Calculated properties

With DFT-LDA, we obtain for Y$_2$GeSb in #63 a density of states within about 0.2 eV of the Fermi energy of 0.374 states/eV per atom.

Calculations on the (10-10) surface of Mg5Y in R32 (8.0 Å film) with HSE06 hybrid DFT yield a density of states within about 0.2 eV of the Fermi energy of 0.572 states/eV per atom.

With HSE06 hybrid DFT, we obtain for the PdNi$_4$ (110) surface in #87 (8.0 Å film) (remark: doubtful: the run may have ended in a false, metastable or unconverged electronic or spin state) a density of states within about 0.2 eV of the Fermi energy of 0.223 states/eV per atom, a near-E$_F$ spin polarization of -5.00 % and a highest spin magnetic moment among all atomic sites of 1.107 μB.

With r2SCAN meta-GGA, we obtain for the TaMn$_2$Si (110) surface in #225 (6.2 Å film) a density of states within about 0.2 eV of the Fermi energy of 0.572 states/eV per atom, a near-E$_F$ spin polarization of -23.55 % and a highest spin magnetic moment among all atomic sites of 2.728 μB.

Calculations on the WCo$_2$Al (110) surface in #123 (9.6 Å film) with WC yield a density of states within about 0.2 eV of the Fermi energy of 0.788 states/eV per atom.

Calculations on a slab cut parallel to the (10$\bar{1}$0) plane of BaSr (about 11 Å thick) with rMS-RPBEl yield a density of states within about 0.2 eV of the Fermi energy of 1.720 states/eV per atom.

Calculations on a (100) film of CaRuSn (about 9 Å thick (on the ordered crystal's own axes), with Cd for the outermost Ca) with HISS (remark: doubtful: a label or description may not fit the structure that was computed) yield a density of states within about 0.2 eV of the Fermi energy of 0.525 states/eV per atom.

With r2SCAN meta-GGA, we obtain for Al$_4$N$_2$PAs in #156 a density of states within about 0.2 eV of the Fermi energy of 0.031 states/eV per atom.

Calculations on the (101) surface of CaCoSb2 in P4/nmm (7.8 Å film) with DFT (PBEsol) yield a density of states within about 0.2 eV of the Fermi energy of 0.470 states/eV per atom and a highest spin magnetic moment among all atomic sites of 0.000 μB.

Calculations on the Pu$_2$TaRh$_9$ (0001) surface in #164 (20.4 Å film) with r2SCAN+D3(BJ)-ATM yield a density of states within about 0.2 eV of the Fermi energy of 1.813 states/eV per atom.

Calculations on the MgLaPd$_4$In$_2$ (11$\bar{2}$0) surface in #166 (4.5 Å film) with r2SCAN meta-GGA yield a density of states within about 0.2 eV of the Fermi energy of 0.450 states/eV per atom.

With r2SCAN+SOC, we obtain for the (10-10) surface of MgScGa in P63/mmc (16.4 Å film) a density of states within about 0.2 eV of the Fermi energy of 0.640 states/eV per atom.